First-principles data

| Crystal | Symmetry | Case | Theory | Remark | Substitution energy E_sub [eV] |
|---|---|---|---|---|---|
| Ag6SbSn | #123 | Ga atom occupying a Sn lattice site, 1 in 4 | r2SCAN+SOC | doubtful: it includes the strain energy of another functional's geometry | 0.03 |